GGA-PBEsol predicts that CuLi3 [Pmm2] has a ΔE_f of 0.06 eV per atom. RPA@PBEsol predicts that ZnFe2NiN [P4/mmm] (remark: doubtful: it includes the strain energy of another functional's geometry) has a ΔE_f of -0.11 eV per atom. RPA@r2SCAN predicts that Li6SbO5I [F-43m] has a ΔE_f of -1.90 eV per atom. GGA-PBEsol predicts that Sn2Co [I4/mcm] has a ΔE_f of -0.14 eV per atom. mBEEF gives SnAg2MgS4 [P-42m] a ΔE_f of -0.63 eV per atom. HSE gives Li3SbO4 [P-43n] a ΔE_f of -1.71 eV per atom. optPBE-vdW gives GaB4As4Sb [Imm2] a ΔE_f of 0.12 eV per atom. r²SCAN gives 2H-BaNiO3 [P63/mmc] a ΔE_f of -1.96 eV per atom.